DFT results

| crystal | space group | method | result |
|---|---|---|---|
| Hf2WAu | P4/mmm | DFT-LDA | elastic modulus C13 148.0 GPa; elastic modulus C33 221.9 GPa; elastic modulus C44 73.34 GPa; Poisson's ratio (Hill) 0.353; aggregate compressional wave velocity VP 3.936 km/s; transverse wave speed cT in a polycrystalline solid 1.877 km/s |
| ordered Cd0.75Mg0.25S0.75Te0.25 | R3m | GGA-PBEsol | elastic modulus C13 38.28 GPa; elastic modulus C33 84.83 GPa; elastic modulus C44 13.91 GPa; Poisson's ratio (Hill) 0.364; aggregate compressional wave velocity VP 4.026 km/s; transverse wave speed cT in a polycrystalline solid 1.861 km/s |
| Hf2Pd | I4/mmm | r²SCAN | elastic modulus C13 123.9 GPa; elastic modulus C33 164.2 GPa; elastic modulus C44 73.86 GPa; Poisson's ratio (Hill) 0.324; aggregate compressional wave velocity VP 4.086 km/s; transverse wave speed cT in a polycrystalline solid 2.086 km/s |
| Co3AlNi2 | P3m1 | GGA-PBEsol | elastic modulus C13 115.4 GPa; elastic modulus C33 403.8 GPa; elastic modulus C44 89.52 GPa; largest atomic spin magnetic moment 1.680 μ_B; Poisson's ratio (Hill) 0.296; aggregate compressional wave velocity VP 6.357 km/s |